First-principles data

crystal & system & functional & remark & result \\
\hline
hydroxylated α-Al2O3(0001), with 15.3 bridging OH per nm² & band of the bend of OH bonded to two Al (the highest in wavenumber of 3 such; one mode per cell) at the reacting site before the step O-SiMe3* + Al2Me6 → O-Al2Me5* + SiMe4 (earlier: SiMe3(NMe2) binds at O-H and loses NMe2 as HNMe2), 1.4 nm² cell & DFT (PBEsol) & not checked against measurements & IR intensity per cell with the field normal to the surface 71 km/mol \\
α-cristobalite SiO$_{2}$(101) at a single-silanol coverage of 4.9 groups/nm² & etch step (*O)SiCl3 + Cl2(g) → *OCl + SiCl4(g) (Cl2 breaking the last Si-O back bond; once the site has reacted with 2 HCl), lateral cell size: 1.63 nm² & HSE06-D3(BJ)//r²SCAN+rVV10 & not checked against measurements & energy of adsorption before reaction (negative = favourable) -0.29 eV; ΔE (separated reactants → separated products) 1.56 eV; ΔE$_{rxn}$ from isolated reactants to adsorbed products (before desorption) 1.17 eV; desorption energy of the gas-phase product 0.40 eV \\